Task: estimate the r2SCAN result for intermetallic WNi₄Cu [No. 12].
Answer: average Bader volume per W atom 13.7 Å3, average Bader volume per Ni atom 11.0 Å3 and average Bader volume per Cu atom 10.7 Å3

Q: What does r²SCAN+rVV10 give for copper indium diselenide [No. 156]?
A: The average Bader volume per Cu atom is 15.5 Å3, the average Bader volume per In atom is 21.4 Å3 and the average Bader volume per Se atom is 30.0 Å3.

Task: estimate the r2SCAN result for La₂Rh₅P₂ (lanthanum rhodium phosphide) [No. 123].
Answer: average Bader volume per La atom 18.9 Å3, average Bader volume per Rh atom 17.8 Å3 and average Bader volume per P atom 15.5 Å3

Q: What does r2SCAN give for B₃H₁₆Li₃N₂ [No. 4]?
A: The average Bader volume per Li atom is 3.6 Å3, the average Bader volume per B atom is 3.9 Å3, the average Bader volume per N atom is 14.9 Å3 and the average Bader volume per H atom is 9.0 Å3.

Task: estimate the r²SCAN+rVV10 result for LaTiSb₂ (lanthanum titanium antimonide) [No. 129].
Answer: average Bader volume per La atom 23.3 Å3, average Bader volume per Ti atom 15.4 Å3 and average Bader volume per Sb atom 33.8 Å3

Q: What does r2SCAN give for BaSrNi4Si2 [P-6m2]?
A: The average Bader volume per Ba atom is 27.7 Å3, the average Bader volume per Sr atom is 20.0 Å3, the average Bader volume per Ni atom is 16.4 Å3 and the average Bader volume per Si atom is 19.3 Å3.

Task: estimate the r2SCAN result for Y2Mo4Si3C3 [C2/c].
Answer: average Bader volume per Y atom 13.7 Å3, average Bader volume per Mo atom 13.7 Å3, average Bader volume per Si atom 18.4 Å3 and average Bader volume per C atom 10.7 Å3

Q: What does r2SCAN give for Pt₆Zn₂B (platinum zinc boride) [No. 225]?
A: The average Bader volume per Pt atom is 17.2 Å3, the average Bader volume per Zn atom is 10.7 Å3 and the average Bader volume per B atom is 4.6 Å3.